crystal  symmetry  theory  remark  net magnetic moment [μB per atom]
Ta2SiTe4  P21/c  r²SCAN  -  0.00
AgVF6  P42/mcm  r²SCAN+U  -  0.00
Cs2MgSiO4  F-43m, no. 216  GGA-PBE  -  0.00
NaGaS2  C2/c, no. 15  vdW-DF3-opt2  -  0.00
Ti2NbMo  Fm-3m, no. 225  GGA-PBE  -  0.00
Ni4CuAl3  R-3m, no. 166  GGA-PBE  -  0.00
Ti4MoSiB2  I4/mcm, no. 140  r²SCAN  -  0.00
TlPd2S3  P-3m1, no. 164  GGA-PBE  -  0.00
PbB2O3F2  P3, no. 143  r²SCAN+rVV10  -  0.00
ScPd2Al3  P6/mmm, no. 191  r²SCAN  the magnetic order is undecided  0.01
RbBBrF3  Pmn2_1, no. 31  r²SCAN+rVV10  -  0.00
TbCoGa  Pnma, no. 62  GGA-PBE  4f moments left out  0.00
AlTiTaO6  P4_2nm, no. 102  HSE  -  0.00
ErSCl  Pmmn, no. 59  GGA-PBE  4f moments left out  0.00
Lu7Ni8Zn14  Fm-3m, no. 225  r²SCAN  -  0.00
Fe3OsN4  I-42m  r²SCAN  -  1.25